Within r²SCAN, Mo2RhTi2 in I4/mmm, No. 139 is found to have a quadrupole coupling size (Mo) of 2.05 MHz, a highest NQR line (Mo) of 0.615 MHz, a field gradient Vzz (Rh) of -6.51 ×10²¹ V/m² and a field gradient's asymmetry (Rh) of 0.00.

Li2PbSnBr6 in R3 was studied in r2SCAN+rVV10, where its distance to the next valence band equals 0.43 eV.

Within r2SCAN+U+rVV10, K3Co2Br8 in R-3m is found to have a states at the Fermi level of 0.57 per eV per atom.

Within r²SCAN, CInSc2 MAX phase is found to have a reflectance (450 nm) of 39 %, a reflectance (550 nm) of 47 %, a reflectance (633 nm) of 52 % and a reflectance (650 nm) of 52 %.

C3K2N4O5 in P2_1/c, No. 14 was studied in r²SCAN, where its mean Bader basin volume (K) equals 20.2 Å³, its mean Bader basin volume (C) equals 7.1 Å³, its mean Bader basin volume (O) equals 16.2 Å³ and its mean Bader basin volume (N) equals 10.7 Å³.

UOCl4 in I4/m was studied in r2SCAN+rVV10 shifted to the HSE06 gap, where its onset of direct absorption at 1 per μm equals 3.14 eV, its calculated onset above band gap equals 0.29 eV, its onset of direct absorption at 10 per μm equals 3.40 eV, its direct absorption at 589 nm equals 0.00 per μm and its efficiency of an ideal solar cell 0.5 μm thick by direct absorption equals 2.3 %.

Within r2SCAN shifted to the HSE06 gap, LuSb2O4Cl in P4/mmm is found to have a refractive index at 589 nm (across c) of 2.44 and a refractive index at 589 nm (along c) of 2.39.

CrHfMo in Imma, No. 74 was studied in r²SCAN (remark: metallic, and in good metals electrons carry most of the heat), where its bulk over shear modulus equals 2.50, its longitudinal sound speed equals 4.67 km/s, its transverse sound speed equals 2.39 km/s, its mean sound speed equals 2.67 km/s, its Debye temperature equals 311 K and its minimum lattice thermal conductivity equals 0.80 W/(m K).